First-principles data

the surface step IrH(PF₃)₄* + H* → Ir(PF₃)₄* + H₂* on the Al/Ir-terminated (110) face of IrAl was studied in optB88-vdW//rev-vdW-DF2 (remark: the same calculation in rev-vdW-DF2 missed its lab check; only an estimate, as no saddle converged), where its reaction barrier referenced to the separately adsorbed reactants equals 2.10 eV.
the reaction TiBr4* + SiH3* → TiBr3* + SiH3Br* on Si-terminated C49-TiSi2(021) (axes a < c < b) was studied in optB88-vdW//rev-vdW-DF2 (remark: the same calculation in rev-vdW-DF2 missed its lab check; the barrier may be too low, as DFT didn't follow the whole path; a lower minimum lies just before the saddle; DFT didn't follow the whole path), where its reaction barrier referenced to the separately adsorbed reactants equals 0.88 eV.
the elementary step TaCl₅* + AlCl₃* → AlCl₄* + TaCl₄* on Al-terminated Al₃Ta(110) was studied in r2SCAN+rVV10//rev-vdW-DF2 (remark: the same calculation in rev-vdW-DF2 missed its lab check; close to its periodic image, so may depend on the cell's size; the barrier may be too low, as DFT didn't follow the whole path), where its reaction barrier referenced to the separately adsorbed reactants equals 0.82 eV.
Within optB88-vdW//rev-vdW-DF2, the reaction Rh(EtCp)(cod)* + H* → Rh(cod)* + EtCpH* on Rh(211) (EtCpH: 1-ethylcyclopentadiene, cod: 1,5-cyclooctadiene) (remark: the same calculation in rev-vdW-DF2 missed its lab check; the barrier may be far too high, as the path may not begin at the reactant's lowest pose; only an estimate, as no saddle converged) is found to have a reaction barrier referenced to the separately adsorbed reactants of 1.44 eV.
WCl₅(a) + AlH₃(a) → AlH₃Cl(a) + WCl₄(a) on a W(110) surface was studied in optB88-vdW//rev-vdW-DF2 (remark: the same calculation in rev-vdW-DF2 missed its lab check; the barrier may be far too high, as the path may not begin at the reactant's lowest pose; only an estimate, as no saddle converged), where its reaction barrier referenced to the separately adsorbed reactants equals 1.38 eV.
Within rev-vdW-DF2, HCOOH* + I* -> HCOO* + HI* on Mo (110) (remark: this method missed its lab check) is found to have a reaction barrier referenced to the separately adsorbed reactants of 1.30 eV.
Within rev-vdW-DF2, the reaction cyclo[C(C(C)(CH3))CHCC(C)CHCH]* + O* → cyclo[C(C(C)(CH2))CHCC(C)CHCH]* + OH* on Ru(10-11) (remark: this method missed its lab check) is found to have a reaction barrier referenced to the separately adsorbed reactants of 1.63 eV.
the reaction HfI* + H* → Hf* + HI* on Si-terminated HfSi(210) (axes b < c < a) was studied in RPBE//rev-vdW-DF2 (remark: only an estimate, as no saddle converged), where its reaction barrier referenced to the separately adsorbed reactants equals 2.76 eV.
Si* + WCl₅* → SiCl* + WCl₄* on Si-terminated tetragonal WSi₂(112) was studied in optB88-vdW//rev-vdW-DF2 (remark: the same calculation in rev-vdW-DF2 missed its lab check; a lower path, on which other bonds change too, may exist; a reactant or product has no intact minimum), where its reaction barrier referenced to the separately adsorbed reactants equals 0.99 eV.
Within r2SCAN+rVV10//rev-vdW-DF2, the reaction TiI4* + AlI2* → AlI3* + TiI3* on Al-terminated γ-TiAl(110) (remark: the same calculation in rev-vdW-DF2 missed its lab check; the energy of spin polarization is rev-vdW-DF2's; an adsorbed state has a lower form, perhaps behind a barrier; the path may rise further; a lower minimum lies just before the saddle; only an estimate, as no saddle converged; the slab's lower magnetic state isn't used; a reactant or product has no intact minimum; further bonds break past the saddle) is found to have a reaction barrier referenced to the separately adsorbed reactants of 0.03 eV.
Within optB88-vdW//rev-vdW-DF2, the reaction Ni(Cp)* + H* → Ni* + CpH* on Ni-terminated δ-Ni2Si(100) (axes b < a < c) (remark: the same calculation in rev-vdW-DF2 missed its lab check; the saddle is only one stage's, and another may be higher; DFT didn't follow the whole path) is found to have a reaction barrier referenced to the separately adsorbed reactants of 0.69 eV.
the elementary step AlH(CH₃)₂* + TiBr₄* → AlH(CH₃)₂Br* + TiBr₃* on Al-terminated Al₃Ti(110) was studied in rev-vdW-DF2 (remark: this method missed its lab check; the program warned about an electronic state), where its reaction barrier referenced to the separately adsorbed reactants equals 0.29 eV.
Within optB88-vdW//rev-vdW-DF2, the reaction of adsorbed Co(CH₂CHCH₂) with adsorbed O to give adsorbed Co and adsorbed CH₂CHCH₂O on the (0001) surface of cobalt (remark: the same calculation in rev-vdW-DF2 missed its lab check; the saddle is only one stage's, and another may be higher; DFT didn't follow the whole path) is found to have a reaction barrier referenced to the separately adsorbed reactants of 1.57 eV.
Within RPBE//rev-vdW-DF2, CH₃CHC(O)CHCCC* + O* -> CH₂CHC(O)CHCCC* + OH* on Ir (211) is found to have a reaction barrier referenced to the separately adsorbed reactants of 2.07 eV.
Within r2SCAN+rVV10//rev-vdW-DF2, the reaction Ta(NH)Cl2* + H* → Ta(NH)Cl* + HCl* on N-terminated ε-TaN(10-11) (remark: the same calculation in rev-vdW-DF2 missed its lab check; a lower path, on which other bonds change too, may exist; the barrier may be far too high, as the path may not begin at the reactant's lowest pose; the saddle is mainly another motion than the bond's breaking; a reactant or product has no intact minimum) is found to have a reaction barrier referenced to the separately adsorbed reactants of 3.92 eV.
the elementary step Al(C₂H₅)₃* + CuCl* → Al(C₂H₅)₃Cl* + Cu* on Al-terminated θ-CuAl₂(001) was studied in RPBE//rev-vdW-DF2 (remark: further bonds break past the saddle), where its reaction barrier referenced to the separately adsorbed reactants equals 0.58 eV.
Within RPBE//rev-vdW-DF2, the reaction MoF5* + Si* → MoF4* + SiF* on Si-terminated tetragonal MoSi2(112) (remark: further bonds break past the saddle) is found to have a reaction barrier referenced to the separately adsorbed reactants of 0.65 eV.
Within r2SCAN+rVV10//rev-vdW-DF2, the surface step NH₂* + O* → NH* + OH* on the N/Ti-terminated (100) face of TiN (remark: the same calculation in rev-vdW-DF2 missed its lab check) is found to have a reaction barrier referenced to the separately adsorbed reactants of 0.67 eV.
adsorbed MoO₂Cl₂ + adsorbed H → adsorbed MoO₂Cl + adsorbed HCl on Si-terminated Mo₅Si₃(110) was studied in r2SCAN+rVV10//rev-vdW-DF2 (remark: the same calculation in rev-vdW-DF2 missed its lab check), where its reaction barrier referenced to the separately adsorbed reactants equals 1.63 eV.
Within r2SCAN+rVV10//rev-vdW-DF2, H₂_ads + F_ads → HF_ads + H_ads on silicon-terminated IrSi(011) (indexed with b < a < c) (remark: the same calculation in rev-vdW-DF2 missed its lab check) is found to have a reaction barrier referenced to the separately adsorbed reactants of 1.44 eV.